formula & system & method & remark & K_VRH [GPa] & shear modulus G (VRH) [GPa] \\
\hline
La/Ta co-substituted Pca2₁ Hf₀.₅Zr₀.₅O₂ (La on 3.12% of cation sites, Ta on 3.12% of cation sites) & fully relaxed, single Hf₁₅Zr₁₅LaTaO₆₄ SQS & DFT-LDA & not checked against measurements & 225 & 111 \\